Relaxed structures from a DFT study of Ga on Ir's site at the 1/2⟨110⟩ 60° dislocation in Ir (Fm-3m)

They can include metastable forms and reference structures, such as a clean host or a free molecule. Learned potentials proposed many of the starting structures, and made any amorphous part.

The defect in the dipole's cell (GaIr629), relaxed in PBEsol with the first 429 atoms held:
630
Lattice="41.2196 0 -0.6772 1.2199 26.5685 0.7014 0 0 8.1259" pbc="T T T"
Ir 29.19 1.041 -0.292
Ir 24.336 1.26 -0.314
Ir 26.027 3.374 -0.24
Ir 27.737 5.492 -0.171
Ir 22.82 5.698 -0.175
Ir 24.94 7.872 -0.109
Ir 20.484 8.04 -0.073
Ir 26.536 10.019 -0.053
Ir 41.806 18.627 -0.056
Ir 16.011 7.983 0.024
Ir 21.998 10.23 -0.01
Ir 28.119 12.183 -0.007
Ir 23.564 12.403 0.025
Ir 29.71 14.351 0.036
Ir 17.475 10.246 0.074
Ir 19.005 12.484 0.07
Ir 25.146 14.57 0.064
Ir 15.953 14.682 0.139
Ir 20.551 14.695 0.09
Ir 31.289 16.51 0.081
Ir 26.728 16.74 0.107
Ir 22.118 16.889 0.12
Ir 37.31 18.581 0.092
Ir 32.864 18.65 0.14
Ir 12.946 10.178 0.213
Ir 14.444 12.432 0.158
Ir 11.351 14.57 0.23
Ir 28.342 18.902 0.157
Ir 23.715 19.074 0.159
Ir 35.217 20.875 0.216
Ir 30.177 21.048 0.21
Ir 25.382 21.24 0.206
Ir 11.497 7.925 0.259
Ir 9.859 12.287 0.304
Ir 40.238 20.882 0.269
Ir 36.831 23.016 0.337
Ir 31.897 23.159 0.285
Ir 27.056 23.379 0.269
Ir 28.732 25.497 0.338
Ir 23.893 25.694 0.313
Ir 8.376 9.992 0.387
Ir 6.76 14.384 0.36
Ir 3.665 16.476 0.445
Ir 33.594 25.281 0.363
Ir 41.779 23.073 0.463
Ir 7.292 1.122 0.678
Ir 8.803 3.365 0.669
Ir 10.305 5.602 0.677
Ir 12.145 1.304 0.775
Ir 17.028 1.386 0.948
Ir 13.699 3.519 0.879
Ir 21.9 1.357 1.022
Ir 18.641 3.585 1.041
Ir 26.766 1.15 1.052
Ir 28.447 3.265 1.122
Ir 23.597 3.489 1.104
Ir 15.245 5.711 1.092
Ir 25.317 5.599 1.183
Ir 20.22 5.746 1.175
Ir 27.206 7.746 1.238
Ir 18.258 8.008 1.315
Ir 22.705 7.995 1.259
Ir 24.265 10.141 1.319
Ir 3.972 20.985 1.343
Ir 19.733 10.259 1.379
Ir 25.842 12.299 1.363
Ir 21.284 12.469 1.398
Ir 27.432 14.466 1.405
Ir 22.851 14.649 1.43
Ir 39.549 18.618 1.397
Ir 5.482 23.209 1.39
Ir 6.988 25.452 1.382
Ir 13.752 7.978 1.495
Ir 15.216 10.219 1.49
Ir 16.726 12.467 1.462
Ir 13.652 14.636 1.533
Ir 18.251 14.704 1.465
Ir 29.015 16.632 1.451
Ir 24.428 16.827 1.468
Ir 15.171 16.891 1.512
Ir 19.802 16.921 1.481
Ir 35.088 18.574 1.476
Ir 30.62 18.785 1.506
Ir 12.038 19.034 1.535
Ir 26.037 19 1.513
Ir 16.707 19.131 1.51
Ir 21.382 19.122 1.511
Ir 8.789 21.141 1.481
Ir 13.537 21.285 1.504
Ir 18.272 21.353 1.531
Ir 10.291 23.387 1.456
Ir 15.081 23.522 1.514
Ir 11.82 25.629 1.454
Ir 12.154 12.372 1.579
Ir 9.054 14.484 1.645
Ir 10.546 16.768 1.584
Ir 7.398 18.868 1.626
Ir 32.638 20.94 1.566
Ir 37.769 20.859 1.583
Ir 27.77 21.151 1.564
Ir 23.007 21.306 1.554
Ir 29.471 23.274 1.63
Ir 24.653 23.467 1.613
Ir 19.867 23.557 1.579
Ir 16.652 25.742 1.564
Ir 21.483 25.749 1.647
Ir 9.222 7.81 1.74
Ir 10.664 10.097 1.656
Ir 7.565 12.187 1.735
Ir 5.95 16.577 1.71
Ir 39.316 23.04 1.737
Ir 34.341 23.053 1.656
Ir 31.159 25.386 1.703
Ir 26.309 25.604 1.682
Ir 2.84 18.652 1.851
Ir 9.719 1.218 2.072
Ir 11.224 3.461 2.081
Ir 14.583 1.353 2.225
Ir 19.468 1.397 2.347
Ir 16.165 3.555 2.34
Ir 12.782 5.647 2.277
Ir 29.19 1.041 2.416
Ir 24.336 1.26 2.395
Ir 21.138 3.581 2.435
Ir 1.477 20.935 2.418
Ir 26.027 3.374 2.469
Ir 27.737 5.492 2.538
Ir 17.706 5.741 2.507
Ir 22.82 5.698 2.534
Ir 24.94 7.872 2.6
Ir 20.484 8.04 2.636
Ir 16.011 7.983 2.732
Ir 26.536 10.019 2.656
Ir 21.998 10.23 2.698
Ir 28.119 12.183 2.702
Ir 23.564 12.403 2.733
Ir 29.71 14.351 2.745
Ir 41.806 18.627 2.653
Ir 3.046 23.114 2.665
Ir 17.475 10.246 2.783
Ir 19.005 12.484 2.778
Ir 25.146 14.57 2.772
Ir 15.953 14.682 2.848
Ir 20.551 14.695 2.799
Ir 31.289 16.51 2.79
Ir 26.728 16.74 2.816
Ir 17.486 16.921 2.847
Ir 22.118 16.889 2.828
Ir 37.31 18.581 2.8
Ir 32.864 18.65 2.849
Ir 6.395 21.055 2.807
Ir 11.166 21.22 2.848
Ir 7.888 23.301 2.78
Ir 12.688 23.464 2.837
Ir 9.407 25.544 2.772
Ir 12.946 10.178 2.922
Ir 14.444 12.432 2.867
Ir 11.351 14.57 2.938
Ir 12.857 16.839 2.896
Ir 28.342 18.902 2.866
Ir 9.711 18.96 2.923
Ir 14.371 19.093 2.871
Ir 19.045 19.142 2.863
Ir 23.715 19.074 2.867
Ir 35.217 20.875 2.925
Ir 30.177 21.048 2.919
Ir 25.382 21.24 2.915
Ir 15.905 21.333 2.87
Ir 20.639 21.343 2.898
Ir 17.475 23.554 2.904
Ir 14.233 25.7 2.857
Ir 11.497 7.925 2.968
Ir 9.859 12.287 3.013
Ir 8.244 16.68 2.993
Ir 40.238 20.882 2.977
Ir 36.831 23.016 3.045
Ir 31.897 23.159 2.993
Ir 27.056 23.379 2.977
Ir 22.258 23.529 2.953
Ir 28.732 25.497 3.046
Ir 23.893 25.694 3.022
Ir 19.07 25.762 2.969
Ir 8.376 9.992 3.096
Ir 6.76 14.384 3.069
Ir 5.106 18.754 3.079
Ir 33.594 25.281 3.072
Ir 3.665 16.476 3.154
Ir 41.779 23.073 3.171
Ir 7.292 1.122 3.386
Ir 8.803 3.365 3.377
Ir 10.305 5.602 3.386
Ir 12.145 1.304 3.484
Ir 13.699 3.519 3.587
Ir 17.028 1.386 3.657
Ir 21.9 1.357 3.731
Ir 18.641 3.585 3.749
Ir 26.766 1.15 3.761
Ir 28.447 3.265 3.831
Ir 23.597 3.489 3.813
Ir 15.245 5.711 3.801
Ir 25.317 5.599 3.892
Ir 20.22 5.746 3.883
Ir 27.206 7.746 3.947
Ir 18.258 8.008 4.023
Ir 22.705 7.995 3.968
Ir 24.265 10.141 4.028
Ir 19.733 10.259 4.088
Ir 25.842 12.299 4.071
Ir 21.284 12.469 4.106
Ir 27.432 14.466 4.114
Ir 22.851 14.649 4.139
Ir 39.549 18.618 4.106
Ir 3.972 20.985 4.051
Ir 5.482 23.209 4.098
Ir 6.988 25.452 4.091
Ir 13.752 7.978 4.203
Ir 15.216 10.219 4.199
Ir 16.726 12.467 4.17
Ir 13.652 14.636 4.241
Ir 18.251 14.704 4.174
Ir 29.015 16.632 4.16
Ir 24.428 16.827 4.177
Ir 15.171 16.891 4.221
Ir 19.802 16.921 4.19
Ir 35.088 18.574 4.184
Ir 30.62 18.785 4.215
Ir 12.038 19.034 4.244
Ir 26.037 19 4.222
Ir 16.707 19.132 4.218
Ir 21.382 19.122 4.219
Ir 8.789 21.141 4.19
Ir 13.537 21.285 4.213
Ir 18.272 21.353 4.239
Ir 10.291 23.387 4.164
Ir 15.081 23.522 4.222
Ir 11.82 25.629 4.163
Ir 12.154 12.372 4.288
Ir 10.546 16.768 4.292
Ir 7.398 18.868 4.335
Ir 32.638 20.94 4.275
Ir 37.769 20.859 4.292
Ir 27.77 21.151 4.273
Ir 23.007 21.306 4.263
Ir 29.471 23.274 4.339
Ir 24.653 23.467 4.322
Ir 19.867 23.557 4.287
Ir 16.652 25.742 4.273
Ir 9.222 7.81 4.449
Ir 10.664 10.097 4.365
Ir 7.565 12.187 4.444
Ir 9.054 14.484 4.353
Ir 5.95 16.577 4.419
Ir 39.316 23.04 4.446
Ir 34.341 23.053 4.365
Ir 31.159 25.386 4.411
Ir 26.309 25.604 4.39
Ir 21.483 25.749 4.355
Ir 2.84 18.652 4.56
Ir 9.719 1.218 4.78
Ir 11.224 3.461 4.79
Ir 14.583 1.353 4.933
Ir 16.165 3.555 5.048
Ir 12.782 5.647 4.985
Ir 29.19 1.041 5.125
Ir 24.336 1.26 5.103
Ir 19.468 1.397 5.056
Ir 21.138 3.581 5.144
Ir 1.477 20.935 5.127
Ir 26.027 3.374 5.178
Ir 27.737 5.492 5.246
Ir 17.706 5.741 5.216
Ir 22.82 5.698 5.243
Ir 24.94 7.872 5.308
Ir 20.484 8.04 5.344
Ir 16.011 7.983 5.441
Ir 26.536 10.019 5.365
Ir 21.998 10.23 5.407
Ir 28.119 12.183 5.411
Ir 23.564 12.403 5.442
Ir 41.806 18.627 5.361
Ir 3.046 23.114 5.374
Ir 17.475 10.246 5.492
Ir 19.005 12.484 5.487
Ir 29.71 14.351 5.454
Ir 25.146 14.57 5.481
Ir 20.551 14.695 5.508
Ir 31.289 16.51 5.499
Ir 26.728 16.74 5.525
Ir 22.118 16.889 5.537
Ir 37.31 18.581 5.509
Ir 6.395 21.055 5.516
Ir 7.888 23.301 5.489
Ir 12.688 23.464 5.546
Ir 9.407 25.544 5.481
Ir 12.946 10.178 5.63
Ir 14.444 12.432 5.576
Ir 11.351 14.57 5.647
Ir 15.953 14.682 5.556
Ir 12.857 16.839 5.605
Ir 17.486 16.921 5.556
Ir 32.864 18.65 5.557
Ir 28.342 18.902 5.574
Ir 9.711 18.96 5.631
Ir 14.371 19.093 5.58
Ir 19.045 19.142 5.572
Ir 23.715 19.074 5.576
Ir 35.217 20.875 5.634
Ir 30.177 21.048 5.628
Ir 11.166 21.22 5.557
Ir 25.382 21.24 5.623
Ir 15.905 21.333 5.579
Ir 20.639 21.343 5.607
Ir 17.475 23.554 5.613
Ir 14.233 25.7 5.565
Ir 11.497 7.925 5.676
Ir 9.859 12.287 5.722
Ir 8.244 16.68 5.702
Ir 40.238 20.882 5.686
Ir 31.897 23.159 5.702
Ir 27.056 23.379 5.686
Ir 22.258 23.529 5.662
Ir 23.893 25.694 5.73
Ir 19.07 25.762 5.678
Ir 8.376 9.992 5.804
Ir 6.76 14.384 5.778
Ir 5.106 18.754 5.788
Ir 36.831 23.016 5.754
Ir 33.594 25.281 5.78
Ir 28.732 25.497 5.755
Ir 3.665 16.476 5.862
Ir 41.779 23.073 5.88
Ir 7.292 1.122 6.095
Ir 8.803 3.365 6.086
Ir 10.305 5.602 6.094
Ir 12.145 1.304 6.192
Ir 13.699 3.519 6.296
Ir 17.028 1.386 6.366
Ir 21.9 1.357 6.439
Ir 26.766 1.15 6.47
Ir 28.447 3.265 6.539
Ir 23.597 3.489 6.521
Ir 18.641 3.585 6.458
Ir 15.245 5.711 6.509
Ir 25.317 5.599 6.6
Ir 20.22 5.746 6.592
Ir 27.206 7.746 6.655
Ir 18.258 8.008 6.732
Ir 22.705 7.995 6.677
Ir 24.265 10.141 6.737
Ir 19.733 10.259 6.796
Ir 25.842 12.299 6.78
Ir 21.284 12.469 6.815
Ir 27.432 14.466 6.823
Ir 22.851 14.649 6.848
Ir 39.549 18.618 6.814
Ir 3.972 20.985 6.76
Ir 5.482 23.209 6.807
Ir 6.988 25.452 6.799
Ir 13.752 7.978 6.912
Ir 15.216 10.219 6.908
Ir 16.726 12.467 6.879
Ir 18.251 14.704 6.882
Ir 29.015 16.632 6.869
Ir 24.428 16.827 6.886
Ir 15.171 16.891 6.929
Ir 19.802 16.921 6.899
Ir 35.088 18.574 6.893
Ir 30.62 18.785 6.923
Ir 26.037 19 6.931
Ir 16.707 19.132 6.927
Ir 21.382 19.122 6.928
Ir 8.789 21.141 6.899
Ir 13.537 21.285 6.922
Ir 18.272 21.353 6.948
Ir 10.291 23.387 6.873
Ir 15.081 23.522 6.931
Ir 11.82 25.629 6.871
Ir 12.154 12.372 6.997
Ir 13.652 14.636 6.95
Ir 10.546 16.768 7.001
Ir 7.398 18.868 7.043
Ir 12.038 19.034 6.952
Ir 32.638 20.94 6.983
Ir 37.769 20.859 7.001
Ir 27.77 21.151 6.981
Ir 23.007 21.306 6.971
Ir 29.471 23.274 7.048
Ir 24.653 23.467 7.03
Ir 19.867 23.557 6.996
Ir 16.652 25.742 6.982
Ir 10.664 10.097 7.074
Ir 9.054 14.484 7.062
Ir 5.95 16.577 7.128
Ir 34.341 23.053 7.074
Ir 31.159 25.386 7.12
Ir 26.309 25.604 7.099
Ir 21.483 25.749 7.064
Ir 9.222 7.81 7.158
Ir 7.565 12.187 7.153
Ir 39.316 23.04 7.155
Ir 2.84 18.652 7.269
Ir 9.719 1.218 7.489
Ir 11.224 3.461 7.498
Ir 14.583 1.353 7.642
Ir 12.782 5.647 7.694
Ir 19.468 1.397 7.765
Ir 16.165 3.555 7.757
Ir 1.477 20.935 7.836
Ir 21.138 3.581 7.852
Ir 17.706 5.741 7.925
Ir 3.046 23.114 8.083
Ir 6.395 21.055 8.225
Ir 7.888 23.301 8.198
Ir 9.407 25.544 8.19
Ir 12.857 16.839 8.313
Ir 17.486 16.921 8.265
Ir 9.711 18.96 8.34
Ir 14.371 19.093 8.289
Ir 19.045 19.142 8.28
Ir 11.166 21.22 8.266
Ir 15.905 21.333 8.287
Ir 20.639 21.343 8.316
Ir 12.688 23.464 8.254
Ir 17.475 23.554 8.321
Ir 14.233 25.7 8.274
Ir 8.244 16.68 8.411
Ir 22.258 23.529 8.371
Ir 19.07 25.762 8.387
Ir 5.106 18.754 8.497
Ir 34.025 0.878 -0.261
Ir 38.847 0.855 -0.192
Ir 35.635 3.049 -0.195
Ir 30.853 3.169 -0.223
Ir 32.511 5.323 -0.163
Ir 40.427 3.067 -0.132
Ir 37.238 5.243 -0.143
Ir 34.147 7.498 -0.118
Ga 38.82 7.46 -0.114
Ir 29.502 7.64 -0.12
Ir 35.741 9.689 -0.085
Ir 40.371 9.712 -0.11
Ir 31.114 9.809 -0.072
Ir 37.293 11.903 -0.064
Ir 38.825 14.13 -0.054
Ir 40.341 16.378 -0.074
Ir 32.693 11.983 -0.032
Ir 34.266 14.156 0.003
Ir 35.823 16.353 0.028
Ir 5.27 12.091 0.448
Ir 38.461 25.213 0.425
Ir 2.274 7.551 0.544
Ir 6.922 7.704 0.469
Ir 3.772 9.811 0.504
Ir 2.169 14.205 0.518
Ir 2.462 0.95 0.603
Ir 3.997 3.19 0.607
Ir 0.753 5.307 0.563
Ir 5.505 5.436 0.586
Ir 0.675 11.96 0.552
Ir 36.431 0.844 1.12
Ir 31.608 0.942 1.074
Ir 33.249 3.097 1.144
Ir 38.035 3.047 1.186
Ir 34.88 5.274 1.199
Ir 39.614 5.257 1.226
Ir 30.13 5.397 1.186
Ir 36.479 7.469 1.239
Ir 41.163 7.498 1.233
Ir 31.815 7.557 1.234
Ir 33.422 9.736 1.276
Ir 38.049 9.693 1.263
Ir 28.818 9.905 1.29
Ir 34.993 11.923 1.308
Ir 39.59 11.915 1.266
Ir 30.401 12.074 1.334
Ir 36.545 14.127 1.334
Ir 41.104 14.163 1.256
Ir 38.083 16.354 1.338
Ir 2.131 25.278 1.271
Ir 31.986 14.24 1.375
Ir 33.558 16.403 1.414
Ir 36.025 25.218 1.743
Ir 6.079 9.895 1.807
Ir 4.466 14.288 1.794
Ir 40.906 25.24 1.844
Ir 0.05 0.883 1.904
Ir 1.6 3.12 1.933
Ir 3.129 5.363 1.928
Ir 4.606 7.619 1.87
Ir 1.462 9.746 1.895
Ir 2.974 12.011 1.862
Ir 1.387 16.412 1.886
Ir 4.875 1.031 1.997
Ir 6.399 3.275 1.99
Ir 7.892 5.522 1.959
Ir 34.019 0.873 2.448
Ir 38.846 0.852 2.516
Ir 35.644 3.058 2.514
Ir 30.853 3.169 2.485
Ir 32.507 5.32 2.545
Ir 40.432 3.062 2.577
Ir 37.253 5.262 2.562
Ir 34.142 7.5 2.591
Ir 38.821 7.47 2.59
Ir 29.503 7.641 2.592
Ir 35.736 9.692 2.627
Ir 40.362 9.694 2.594
Ir 31.113 9.81 2.636
Ir 37.29 11.909 2.648
Ir 40.341 16.378 2.635
Ir 32.692 11.983 2.675
Ir 38.826 14.135 2.655
Ir 34.265 14.158 2.712
Ir 35.823 16.351 2.739
Ir 4.558 25.356 2.693
Ir 38.461 25.213 3.134
Ir 6.921 7.705 3.179
Ir 3.775 9.813 3.211
Ir 5.271 12.091 3.157
Ir 2.172 14.212 3.226
Ir 2.464 0.949 3.312
Ir 3.996 3.191 3.314
Ir 0.757 5.303 3.274
Ir 5.507 5.436 3.294
Ir 2.279 7.549 3.252
Ir 0.67 11.951 3.26
Ir 36.432 0.847 3.828
Ir 31.608 0.943 3.783
Ir 33.252 3.098 3.852
Ir 38.036 3.051 3.895
Ir 34.882 5.277 3.909
Ir 39.616 5.265 3.936
Ir 30.129 5.397 3.894
Ir 36.486 7.472 3.947
Ir 41.157 7.493 3.943
Ir 31.831 7.557 3.943
Ir 33.419 9.741 3.986
Ir 38.049 9.681 3.969
Ir 28.818 9.905 3.998
Ir 34.988 11.924 4.018
Ir 39.59 11.911 3.974
Ir 30.401 12.074 4.043
Ir 36.548 14.11 4.042
Ir 41.104 14.159 3.963
Ir 38.083 16.355 4.047
Ir 2.131 25.278 3.982
Ir 31.986 14.239 4.084
Ir 33.557 16.403 4.123
Ir 6.08 9.894 4.516
Ir 4.466 14.287 4.503
Ir 36.026 25.218 4.452
Ir 0.042 0.898 4.611
Ir 1.607 3.119 4.642
Ir 3.133 5.358 4.637
Ir 4.59 7.618 4.581
Ir 1.459 9.745 4.604
Ir 2.971 12.011 4.569
Ir 1.386 16.411 4.596
Ir 40.909 25.24 4.553
Ir 4.875 1.032 4.705
Ir 6.399 3.274 4.699
Ir 7.892 5.521 4.667
Ir 34.019 0.873 5.155
Ir 38.846 0.852 5.226
Ir 35.644 3.058 5.225
Ir 30.853 3.169 5.194
Ir 40.432 3.062 5.285
Ir 32.507 5.32 5.254
Ir 37.252 5.262 5.28
Ir 34.142 7.5 5.3
Ir 38.822 7.467 5.306
Ir 29.503 7.64 5.296
Ir 35.737 9.691 5.33
Ir 40.361 9.694 5.312
Ir 31.112 9.81 5.345
Ir 40.342 16.378 5.343
Ir 37.291 11.907 5.354
Ir 32.693 11.983 5.386
Ir 38.825 14.135 5.364
Ir 34.265 14.158 5.421
Ir 35.824 16.352 5.443
Ir 4.558 25.357 5.402
Ir 38.462 25.213 5.843
Ir 6.92 7.704 5.884
Ir 3.775 9.814 5.921
Ir 5.27 12.091 5.865
Ir 2.172 14.211 5.933
Ir 2.464 0.948 6.021
Ir 3.996 3.19 6.025
Ir 0.758 5.303 5.977
Ir 5.507 5.435 6.004
Ir 2.28 7.549 5.96
Ir 0.669 11.951 5.972
Ir 36.431 0.844 6.535
Ir 31.608 0.942 6.492
Ir 38.035 3.048 6.605
Ir 33.248 3.096 6.559
Ir 34.879 5.274 6.618
Ir 39.617 5.252 6.641
Ir 30.13 5.397 6.603
Ir 36.479 7.468 6.656
Ir 41.164 7.497 6.652
Ir 31.815 7.558 6.653
Ir 33.423 9.736 6.694
Ir 38.051 9.686 6.681
Ir 28.818 9.905 6.707
Ir 34.993 11.923 6.726
Ir 39.59 11.914 6.684
Ir 41.104 14.163 6.671
Ir 2.129 25.278 6.687
Ir 30.401 12.073 6.751
Ir 36.545 14.127 6.753
Ir 31.987 14.239 6.792
Ir 33.557 16.403 6.831
Ir 38.083 16.354 6.756
Ir 6.079 9.895 7.225
Ir 4.466 14.288 7.212
Ir 36.026 25.218 7.16
Ir 0.05 0.883 7.322
Ir 3.129 5.363 7.345
Ir 4.606 7.619 7.289
Ir 1.462 9.746 7.313
Ir 2.973 12.012 7.276
Ir 1.386 16.411 7.305
Ir 40.907 25.241 7.261
Ir 4.875 1.032 7.414
Ir 1.6 3.12 7.35
Ir 6.399 3.274 7.407
Ir 7.892 5.521 7.376
Ir 4.558 25.356 8.111
